Computed values

- C_i in an amorphous-Al2O3 stack bounded by Mo(110) electrodes, with 6.2 more O atoms per nm², 8.9×10¹³ defects/cm² in the electrode's outermost atomic layer at interface 1: r2SCAN (remark: one site in one model; not checked against measurements) formation energy at the electrode's Fermi level (against graphite) -0.22 eV
- nitrogen vacancy in an O-excess (4.8 nm⁻²) stack of amorphous Al2O3 between TaN(001) electrodes, depth in electrode 4.4 Å (from interface 1), coordination 6 Ta, sheet density 8.0×10¹³ cm⁻²: PBEsol (remark: one site in one model; not checked against measurements) E_form (EF = electrode Fermi level, μ referenced to molecular N2) 0.27 eV
- Al_Hf substitution in the TiN(001)/amorphous HfO2/TiN(001) sandwich containing 5.2 extra O per nm², in a-HfO2, 9.4 Å from the outermost atomic plane of the electrode at interface 2, coordinated by 7 O, 8.6×10¹³ cm⁻²: HSE06 (remark: one site in one model; includes a wider rearrangement of the stack; a hybrid's energy for a metal is a doubtful reference; not checked against measurements) formation energy at the electrode's Fermi level, against fcc Al and hcp Hf 2.81 eV
- H on O's site in a stack of amorphous HfO2 and amorphous SiO2 between TiN(001) electrodes with 1.7 more O per nm², interface 1 (electrode/a-HfO2), 2.1 Å from the electrode's outer plane, site bound to 2 Hf + 1 Ti, 8.6×10¹³ /cm²: r2SCAN (remark: one site in one model; not checked against measurements) ΔEf at the gate-electrode Fermi level, H2 and O2 molecules as references 5.22 eV
- oxygen vacancy in TaN(001)/amorphous SiO2/TaN(001) capacitor stack with 4.0 nm⁻² of additional oxygen, in a-SiO2, 7.6 Å from the outermost atomic plane of the electrode at interface 1, coordinated by 2 Si, 8.0×10¹³ cm⁻²: r2SCAN (remark: one site in one model; not checked against measurements) E_form (EF = electrode Fermi level, μ referenced to molecular O2) 6.10 eV, interface segregation energy of O from this site, nearer interface (negative if favourable) 2.40 eV
- O interstitial in a TaN(001)/amorphous HfO2/TaN(001) stack with 4.8 additional O per nm², N = 8.0×10¹³ cm⁻², 1.9 Å from the electrode's outermost plane at interface 2: r2SCAN (remark: one site in one model; includes a wider rearrangement of the stack; not checked against measurements) E_form (EF = electrode Fermi level, μ referenced to molecular O2) -2.86 eV
- interstitial H in a stack of monoclinic HfO2(010) between W(110) electrodes with 5.6 more O per nm², interface 1, 3.3 Å on the electrode side, density per area 9.4×10¹³ cm⁻²: HSE06 (remark: one site in one model; not checked against measurements) E_form (EF = electrode Fermi level, μ referenced to molecular H2) 0.79 eV
- C on O's site in a stack of amorphous Al2O3 between Ru(0001) electrodes, 1.3 Å from the electrode's outer plane at interface 1, at a site bonded to 2 Al + 1 Ru, 10.5×10¹³ per cm²: LAK (remark: one site in one model; the defect moves or rebonds away from this site; far spins add noise; not checked against measurements) ΔEf at the electrode Fermi energy (reference states: graphite, O2 molecule) 4.04 eV
- vacancy on an O site in an W(110)/a-SiO2/W(110) stack enriched by 1.8 O atoms per square nanometre, in a-SiO2, 6.0 Å from the outermost atomic plane of the electrode at interface 2, coordinated by 2 Si, 8.8×10¹³ cm⁻²: r2SCAN (remark: one site in one model; not checked against measurements) E_form (EF = electrode Fermi level, μ referenced to molecular O2) 5.58 eV, scavenging energy for moving this site's O to an interstitial site inside the electrode (negative = favourable) 5.99 eV, interface segregation energy of O from this site, nearer interface (negative if favourable) 1.46 eV
- TiN(001)/m-ZrO2(010)/TiN(001) stack with an interstitial H, inside the monoclinic ZrO2 film, 9.2 Å off the outer plane of electrode atoms at interface no. 2, 9.2×10¹³ defects per square centimeter: HSE06 (remark: one site in one model; the defect moves or rebonds away from this site; includes a wider rearrangement of the stack; far spins add noise; only one void was searched; not checked against measurements) E_form (EF = electrode Fermi level, μ referenced to molecular H2) -0.17 eV
- O interstitial in a TiN(001)/amorphous SiO2/TiN(001) stack with 1.7 additional O per nm², interface 1, 2.2 Å on the electrode side, density per area 8.6×10¹³ cm⁻²: HSE06 (remark: one site in one model; the defect moves or rebonds away from this site; not checked against measurements) E_form (EF = electrode Fermi level, μ referenced to molecular O2) -1.57 eV
- B_i in an amorphous-SiO2 stack bounded by Ru(0001) electrodes, with 1.1 more O atoms per nm², N = 10.5×10¹³ cm⁻², 1.4 Å from the electrode's outermost plane at interface 1: HSE06 (remark: one site in one model; run without spin; not checked against measurements) formation energy at the electrode's Fermi level (against α-rhombohedral B) -1.55 eV
- O vacancy in a stack of orthorhombic Hf0.5Zr0.5O2 between TiN(111) electrodes, 6.3×10¹³ defects/cm² in orthorhombic Hf0.5Zr0.5O2, on sites bonded to 2 Hf and 1 Zr, 8.6 Å from the electrode's outermost atomic layer at interface 2: LAK (remark: one site in one model; far spins add noise; not checked against measurements) E_form (EF = electrode Fermi level, μ referenced to molecular O2) 6.60 eV, scavenging energy for moving this site's O to an interstitial site inside the electrode (negative = favourable) 8.10 eV, O scavenging energy, site to pre-existing electrode N vacancy (negative if favorable) 1.84 eV, interface segregation energy of O from this site, nearer interface (negative if favourable) 0.81 eV
- substitutional N_O in the O-enriched (+5.6 O/nm²) Mo(110)/m-HfO2(010)/Mo(110) junction, 3-fold Hf-coordinated site in m-HfO2, 4.5 Å from the electrode's outermost plane at interface 1, 9.4×10¹³ cm⁻²: LAK (remark: one site in one model; not checked against measurements) ΔEf at the gate-electrode Fermi level, N2 and O2 molecules as references 3.72 eV
- B interstitial in a metal–insulator–metal stack of amorphous HfO2 with Ru(0001) electrodes, N = 10.5×10¹³ cm⁻², 1.5 Å from the electrode's outermost plane at interface 1: HSE06 (remark: one site in one model; run without spin; not checked against measurements) formation energy at the electrode's Fermi level (against α-rhombohedral B) -1.35 eV
- interstitial O in a heterostructure of amorphous Al2O3 between TiN(001) electrodes, interface 1, 2.5 Å on the electrode side, density per area 8.6×10¹³ cm⁻²: LAK (remark: one site in one model; the defect moves or rebonds away from this site; includes a wider rearrangement of the stack; not checked against measurements) E_form (EF = electrode Fermi level, μ referenced to molecular O2) 0.57 eV
- an O vacancy in a stack of monoclinic HfO2(001) between Ti3AlC(001) electrodes, 4.9 Å from the electrode's outer plane at interface 2, in the monoclinic HfO2, at a site bonded to 3 Hf, 7.5×10¹³ per cm²: LAK (remark: one site in one model; not checked against measurements) E_form (EF = electrode Fermi level, μ referenced to molecular O2) 6.74 eV, scavenging energy for moving this site's O to an interstitial site inside the electrode (negative = favourable) 2.89 eV, O scavenging energy, site to pre-existing electrode C vacancy (negative if favorable) 1.58 eV, interface segregation energy of O from this site, nearer interface (negative if favourable) 1.50 eV
- Al on Zr's site in a stack of orthorhombic Hf0.5Zr0.5O2 between W(001) electrodes with 6.0 more O per nm², 8.1 Å from the electrode's outer plane at interface 1, in the orthorhombic Hf0.5Zr0.5O2, at a site bonded to 7 O, 7.5×10¹³ per cm²: LAK (remark: one site in one model; not checked against measurements) formation energy at the electrode's Fermi level, against fcc Al and hcp Zr 2.11 eV
- H interstitial in a metal–insulator–metal stack of amorphous ZrO2 with Pt(111) electrodes, 7.8 Å from the electrode's outermost atomic layer at interface 2, in the amorphous ZrO2, 9.9×10¹³ cm⁻²: HSE06 (remark: one site in one model; includes a wider rearrangement of the stack; run without spin; only one void was searched; not checked against measurements) E_form (EF = electrode Fermi level, μ referenced to molecular H2) -1.45 eV